Task: estimate the r²SCAN+rVV10 result for Th3C2S2 in R-3m.
Answer: magnetic moment 0.00 Bohr magnetons per atom

Task: estimate the r²SCAN+U result for Li3Ni2RuO6 in C2/m.
Answer: density 5.25 g/cc

Q: What does r²SCANh give for Ga3O3N in R-3m?
A: The calculated smallest direct band-gap energy E_g,dir is 3.34 eV, the density is 6.34 g/cc and the formation energy ΔE_cp relative to the most competing phases is 51 meV/atom.

Task: estimate the r2SCAN result for BaPtTe in P2_13.
Answer: density 8.35 g/cc, formation energy ΔE_cp relative to the most competing phases 264 meV/atom and energy of cohesion 4.48 eV/atom

Q: What does HSE06 give for TlAlTe2 in I4/mcm?
A: The calculated smallest direct band-gap energy E_g,dir is 1.01 eV.

Task: estimate the r²SCAN+rVV10 result for LiAg3S2 in Ibam.
Answer: B_0 43 GPa

Task: estimate the r²SCANh result for Pb2ZnWO6 in Imm2.
Answer: calculated smallest direct band-gap energy E_g,dir 3.99 eV and density 9.10 g/cc

Q: What does r2SCAN give for KSb5O12 in R3m?
A: The E_f is -1.53 eV/atom.